reaction Cu(P(CH3)3)Cp(g) + 1/2 CH3CH2OH(g) → Cu(s) + CpH(g) + P(CH3)3(g) + 1/2 CH3CHO(g) by RPBE//rev-vdW-DF2 (remark: this method missed its lab check, putting depositions too far uphill) -> E_elec(products) − E_elec(reactants) 0.02 eV, free energy of reaction, ΔG_r, at 200 °C and a partial pressure of 1 bar for each gas -0.74 eV, free energy of reaction, ΔG_r, at 300 °C and a partial pressure of 1 bar for each gas -0.87 eV, free energy of reaction, ΔG_r, at 400 °C and a partial pressure of 1 bar for each gas -1.00 eV
reaction HfF4(g) + 1/2 Si2Cl6(g) + 7/2 H2(g) → HfSi(s) + 3 HCl(g) + 4 HF(g) by r²SCAN+rVV10//rev-vdW-DF2 (remark: this method missed its lab check, putting depositions too far uphill) -> E_elec(products) − E_elec(reactants) 7.13 eV, free energy of reaction, ΔG_r, at 200 °C and a partial pressure of 1 bar for each gas 6.01 eV, free energy of reaction, ΔG_r, at 300 °C and a partial pressure of 1 bar for each gas 5.72 eV, free energy of reaction, ΔG_r, at 400 °C and a partial pressure of 1 bar for each gas 5.44 eV
reaction Mo(CO)6(gas) + 4 Si2Cl6(gas) ⟶ MoSi2(solid) + 6 SiCl4(gas) + 6 CO(gas) by RPBE//rev-vdW-DF2 (remark: this method missed its lab check, putting depositions too far uphill) -> E_elec(products) − E_elec(reactants) 2.70 eV, free energy of reaction, ΔG_r, at 200 °C and a partial pressure of 1 bar for each gas -2.08 eV, free energy of reaction, ΔG_r, at 300 °C and a partial pressure of 1 bar for each gas -2.98 eV, free energy of reaction, ΔG_r, at 400 °C and a partial pressure of 1 bar for each gas -3.85 eV
reaction WOF4(g) + SiH(CH3)3(g) → W(s) + SiF4(g) + CO(g) + H2(g) + 2 CH4(g) by optB88-vdW//rev-vdW-DF2 (remark: this method missed its lab check, putting depositions too far uphill) -> E_elec(products) − E_elec(reactants) -0.89 eV, free energy of reaction, ΔG_r, at 200 °C and a partial pressure of 1 bar for each gas -2.76 eV, free energy of reaction, ΔG_r, at 300 °C and a partial pressure of 1 bar for each gas -3.11 eV, free energy of reaction, ΔG_r, at 400 °C and a partial pressure of 1 bar for each gas -3.45 eV
the reaction Ni(iPr-dad)2(g) + 12 NH3(g) → Ni(s) + 16 HCN(g) + 26 H2(g), iPr-dad: 1,4-diisopropyl-1,4-diazabutadiene by r²SCAN+rVV10//rev-vdW-DF2 (remark: this method missed its lab check, putting depositions too far uphill) -> E_elec(products) − E_elec(reactants) 39.49 eV, free energy of reaction, ΔG_r, at 200 °C and a partial pressure of 1 bar for each gas 14.15 eV, free energy of reaction, ΔG_r, at 300 °C and a partial pressure of 1 bar for each gas 10.17 eV, free energy of reaction, ΔG_r, at 400 °C and a partial pressure of 1 bar for each gas 6.14 eV
reaction Ir(CH2CHCHCH2)Cp(g) + 10 H2O(g) → Ir(s) + CH2CHCHCH2(g) + 5 CO2(g) + 25/2 H2(g) by RPBE//rev-vdW-DF2 (remark: this method missed its lab check, putting depositions too far uphill) -> E_elec(products) − E_elec(reactants) 2.95 eV, free energy of reaction, ΔG_r, at 200 °C and a partial pressure of 1 bar for each gas -3.19 eV, free energy of reaction, ΔG_r, at 300 °C and a partial pressure of 1 bar for each gas -4.01 eV, free energy of reaction, ΔG_r, at 400 °C and a partial pressure of 1 bar for each gas -4.87 eV
reaction 2 MoOCl4(g) + B2H6(g) → Mo(s) + MoO2Cl2(g) + 2 BCl3(g) + 3 H2(g) by optB88-vdW//rev-vdW-DF2 (remark: this method missed its lab check, putting depositions too far uphill) -> E_elec(products) − E_elec(reactants) -1.45 eV, free energy of reaction, ΔG_r, at 200 °C and a partial pressure of 1 bar for each gas -3.59 eV, free energy of reaction, ΔG_r, at 300 °C and a partial pressure of 1 bar for each gas -3.96 eV, free energy of reaction, ΔG_r, at 400 °C and a partial pressure of 1 bar for each gas -4.33 eV
reaction Ti(N(CH3)2)3Cp(g) + 2 SiH3N(CH3)2(g) → TiSi2(s) + CpH(g) + 5 CH3NCH2(g) + 5 H2(g) by optB88-vdW//rev-vdW-DF2 (remark: this method missed its lab check, putting depositions too far uphill) -> E_elec(products) − E_elec(reactants) 7.33 eV, free energy of reaction, ΔG_r, at 200 °C and a partial pressure of 1 bar for each gas 1.18 eV, free energy of reaction, ΔG_r, at 300 °C and a partial pressure of 1 bar for each gas 0.10 eV, free energy of reaction, ΔG_r, at 400 °C and a partial pressure of 1 bar for each gas -0.98 eV
reaction Rh(C2H4)2(acac)(g) + 47/4 O2(g) → Rh(s) + 9 CO2(g) + 15/2 H2O(g), acac: acetylacetonate by r²SCAN+rVV10//rev-vdW-DF2 (remark: this method missed its lab check, putting depositions too far uphill) -> E_elec(products) − E_elec(reactants) -48.60 eV, free energy of reaction, ΔG_r, at 200 °C and a partial pressure of 1 bar for each gas -50.58 eV, free energy of reaction, ΔG_r, at 300 °C and a partial pressure of 1 bar for each gas -51.05 eV, free energy of reaction, ΔG_r, at 400 °C and a partial pressure of 1 bar for each gas -51.51 eV
reaction Ni(EtCp)2(g) + 1/2 [Al(N(CH3)2)3]2(g) → NiAl(s) + 2 cyclo[C(CHCH3)CHCHCHCH](g) + 3/2 HN(CH3)2(g) + 3/2 CH3NCH2(g) + H2(g) by RPBE//rev-vdW-DF2 (remark: this method missed its lab check, putting depositions too far uphill) -> E_elec(products) − E_elec(reactants) 2.02 eV, free energy of reaction, ΔG_r, at 200 °C and a partial pressure of 1 bar for each gas -1.89 eV, free energy of reaction, ΔG_r, at 300 °C and a partial pressure of 1 bar for each gas -2.61 eV, free energy of reaction, ΔG_r, at 400 °C and a partial pressure of 1 bar for each gas -3.32 eV
reaction Pt(MeCp)(CH3)3(g) + 9 NH3(g) → Pt(s) + 9 HCN(g) + 17 H2(g) by optB88-vdW//rev-vdW-DF2 (remark: this method missed its lab check, putting depositions too far uphill) -> E_elec(products) − E_elec(reactants) 18.13 eV, free energy of reaction, ΔG_r, at 200 °C and a partial pressure of 1 bar for each gas 4.50 eV, free energy of reaction, ΔG_r, at 300 °C and a partial pressure of 1 bar for each gas 2.45 eV, free energy of reaction, ΔG_r, at 400 °C and a partial pressure of 1 bar for each gas 0.35 eV
reaction 2 MoF6(g) + 4 (CH3)3CNH2(g) → Mo2N(s) + 4 CH3C(CH2)CH3(g) + 3/2 N2(g) + 12 HF(g) by optB88-vdW//rev-vdW-DF2 (remark: this method missed its lab check, putting depositions too far uphill) -> E_elec(products) − E_elec(reactants) 8.39 eV, free energy of reaction, ΔG_r, at 200 °C and a partial pressure of 1 bar for each gas -0.57 eV, free energy of reaction, ΔG_r, at 300 °C and a partial pressure of 1 bar for each gas -2.25 eV, free energy of reaction, ΔG_r, at 400 °C and a partial pressure of 1 bar for each gas -3.94 eV
reaction 2 Ni(iPr-dad)2(g) + 3 Al(C2H5)3(g) → Ni2Al3(s) + 8 CH3CCH(g) + 9 C2H4(g) + 8 HCN(g) + 33/2 H2(g), iPr-dad: 1,4-diisopropyl-1,4-diazabutadiene by rev-vdW-DF2 (remark: this method missed its lab check, putting depositions too far uphill) -> E_elec(products) − E_elec(reactants) 37.70 eV, free energy of reaction, ΔG_r, at 200 °C and a partial pressure of 1 bar for each gas 6.84 eV, free energy of reaction, ΔG_r, at 300 °C and a partial pressure of 1 bar for each gas 1.50 eV, free energy of reaction, ΔG_r, at 400 °C and a partial pressure of 1 bar for each gas -3.84 eV
reaction 1/2 [RuCl2(CO)3]2(g) + 2/3 AlH3(N(CH3)3)(g) → Ru(s) + 2/3 AlCl3(g) + 2/3 N(CH3)3(g) + 3 CO(g) + H2(g) by rev-vdW-DF2 (remark: this method missed its lab check, putting depositions too far uphill) -> E_elec(products) − E_elec(reactants) 1.18 eV, free energy of reaction, ΔG_r, at 200 °C and a partial pressure of 1 bar for each gas -1.90 eV, free energy of reaction, ΔG_r, at 300 °C and a partial pressure of 1 bar for each gas -2.48 eV, free energy of reaction, ΔG_r, at 400 °C and a partial pressure of 1 bar for each gas -3.06 eV
the reaction Sc(MeCp)3(g) + SiH4(g) → ScSi(s) + 3 cyclo[C(CH2)CHCHCHCH](g) + 7/2 H2(g) by r²SCAN+rVV10//rev-vdW-DF2 (remark: this method missed its lab check, putting depositions too far uphill) -> E_elec(products) − E_elec(reactants) 6.11 eV, free energy of reaction, ΔG_r, at 200 °C and a partial pressure of 1 bar for each gas 2.65 eV, free energy of reaction, ΔG_r, at 300 °C and a partial pressure of 1 bar for each gas 2.05 eV, free energy of reaction, ΔG_r, at 400 °C and a partial pressure of 1 bar for each gas 1.44 eV
reaction Zr(N(CH3)2)3Cp(g) + Si2Cl6(g) + 4 H2(g) → ZrSi2(s) + 3 CH3NCH2(g) + 5/2 C2H4(g) + 6 HCl(g) by optB88-vdW//rev-vdW-DF2 (remark: this method missed its lab check, putting depositions too far uphill) -> E_elec(products) − E_elec(reactants) 8.90 eV, free energy of reaction, ΔG_r, at 200 °C and a partial pressure of 1 bar for each gas 4.45 eV, free energy of reaction, ΔG_r, at 300 °C and a partial pressure of 1 bar for each gas 3.57 eV, free energy of reaction, ΔG_r, at 400 °C and a partial pressure of 1 bar for each gas 2.70 eV
deposition of Mo5Si3(s) from 5 MoOCl4(g), 3 SiCl4(g) and 21 H2(g) with release of 32 HCl(g) and 5 H2O(g) by optB88-vdW//rev-vdW-DF2 (remark: this method missed its lab check, putting depositions too far uphill) -> E_elec(products) − E_elec(reactants) 12.55 eV, free energy of reaction, ΔG_r, at 200 °C and a partial pressure of 1 bar for each gas 6.96 eV, free energy of reaction, ΔG_r, at 300 °C and a partial pressure of 1 bar for each gas 5.60 eV, free energy of reaction, ΔG_r, at 400 °C and a partial pressure of 1 bar for each gas 4.28 eV
reaction Cu(hfac)(cod)(g) + 3/2 [Al(CH3)2Cl]2(g) + 10 H2(g) → CuAl(s) + 2 Al(CH3)3(g) + cod(g) + CH3CCH(g) + C2H4(g) + 3 HCl(g) + 2 H2O(g) + 6 HF(g), cod: 1,5-cyclooctadiene, hfac: hexafluoroacetylacetonate by optB88-vdW//rev-vdW-DF2 (remark: this method missed its lab check, putting depositions too far uphill) -> E_elec(products) − E_elec(reactants) 3.05 eV, free energy of reaction, ΔG_r, at 200 °C and a partial pressure of 1 bar for each gas 0.19 eV, free energy of reaction, ΔG_r, at 300 °C and a partial pressure of 1 bar for each gas -0.61 eV, free energy of reaction, ΔG_r, at 400 °C and a partial pressure of 1 bar for each gas -1.37 eV
the reaction Co(iPr-dad)2(g) + 2 SiH4(g) → CoSi2(s) + 6 C2H4(g) + 4 HCN(g) + 6 H2(g), iPr-dad: 1,4-diisopropyl-1,4-diazabutadiene by RPBE//rev-vdW-DF2 (remark: this method missed its lab check, putting depositions too far uphill) -> E_elec(products) − E_elec(reactants) 6.48 eV, free energy of reaction, ΔG_r, at 200 °C and a partial pressure of 1 bar for each gas -4.14 eV, free energy of reaction, ΔG_r, at 300 °C and a partial pressure of 1 bar for each gas -6.06 eV, free energy of reaction, ΔG_r, at 400 °C and a partial pressure of 1 bar for each gas -7.99 eV
conversion of 5 Ti(CH3)Cl3 and 27 SiHCl3 gas molecules into one formula unit of solid Ti5Si3 plus 24 SiCl4, 11 H2 and 5 CH4 in the gas phase by r²SCAN+rVV10//rev-vdW-DF2 (remark: this method missed its lab check, putting depositions too far uphill) -> E_elec(products) − E_elec(reactants) -2.68 eV, free energy of reaction, ΔG_r, at 200 °C and a partial pressure of 1 bar for each gas -3.86 eV, free energy of reaction, ΔG_r, at 300 °C and a partial pressure of 1 bar for each gas -4.09 eV, free energy of reaction, ΔG_r, at 400 °C and a partial pressure of 1 bar for each gas -4.33 eV
the reaction 3/2 ZrSi2(s) + Si2Cl6(g) → 5 Si(s) + 3/2 ZrCl4(g) by optB88-vdW//rev-vdW-DF2 (remark: this method missed its lab check, putting depositions too far uphill) -> E_elec(products) − E_elec(reactants) -1.55 eV, free energy of reaction, ΔG_r, at 200 °C and a partial pressure of 1 bar for each gas -2.00 eV, free energy of reaction, ΔG_r, at 300 °C and a partial pressure of 1 bar for each gas -2.09 eV, free energy of reaction, ΔG_r, at 400 °C and a partial pressure of 1 bar for each gas -2.18 eV
reaction Co(tmeda)Cl2(g) + CH3CH(CH3)OH(g) → Co(s) + tmeda(g) + CH3C(CH3)O(g) + 2 HCl(g), tmeda: tetramethylethylenediamine by r²SCAN+rVV10//rev-vdW-DF2 (remark: this method missed its lab check, putting depositions too far uphill) -> E_elec(products) − E_elec(reactants) 2.34 eV, free energy of reaction, ΔG_r, at 200 °C and a partial pressure of 1 bar for each gas 0.61 eV, free energy of reaction, ΔG_r, at 300 °C and a partial pressure of 1 bar for each gas 0.32 eV, free energy of reaction, ΔG_r, at 400 °C and a partial pressure of 1 bar for each gas 0.03 eV
reaction 5/2 HfSi(s) + SiHCl3(g) → 7/4 HfSi2(s) + 3/4 HfCl4(g) + 1/2 H2(g) by rev-vdW-DF2 (remark: this method missed its lab check, putting depositions too far uphill) -> E_elec(products) − E_elec(reactants) -0.91 eV, free energy of reaction, ΔG_r, at 200 °C and a partial pressure of 1 bar for each gas -1.11 eV, free energy of reaction, ΔG_r, at 300 °C and a partial pressure of 1 bar for each gas -1.15 eV, free energy of reaction, ΔG_r, at 400 °C and a partial pressure of 1 bar for each gas -1.18 eV
the reaction Ni(acac)2(g) + 3 SiH2I2(g) → NiSi(s) + 2 SiI3OC(CH3)(CHC(CH3)(O))(g) + 3 H2(g), acac: acetylacetonate by rev-vdW-DF2 (remark: this method missed its lab check, putting depositions too far uphill) -> E_elec(products) − E_elec(reactants) -2.54 eV, free energy of reaction, ΔG_r, at 200 °C and a partial pressure of 1 bar for each gas -2.73 eV, free energy of reaction, ΔG_r, at 300 °C and a partial pressure of 1 bar for each gas -2.76 eV, free energy of reaction, ΔG_r, at 400 °C and a partial pressure of 1 bar for each gas -2.79 eV
reaction Ni(CO)4(g) → Ni(s) + 2 C(s) + 2 CO2(g) by r²SCAN+rVV10//rev-vdW-DF2 (remark: this method missed its lab check, putting depositions too far uphill) -> E_elec(products) − E_elec(reactants) -2.35 eV, free energy of reaction, ΔG_r, at 200 °C and a partial pressure of 1 bar for each gas -2.49 eV, free energy of reaction, ΔG_r, at 300 °C and a partial pressure of 1 bar for each gas -2.53 eV, free energy of reaction, ΔG_r, at 400 °C and a partial pressure of 1 bar for each gas -2.57 eV